First-principles data

Calculations on interstitial Ta at the 1/2⟨111⟩ edge dislocation in Ta in Im-3m (Burgers vector 1/2⟨111⟩, line along ⟨112⟩, glide plane (110), one defect per 8.0 Å of line) with GGA-PBEsol yield a distance of the lowest-energy site from the dislocation core centre of 1.7 Å and an excess Voronoi volume of its most stable site in the clean dislocation core of 7.2 %.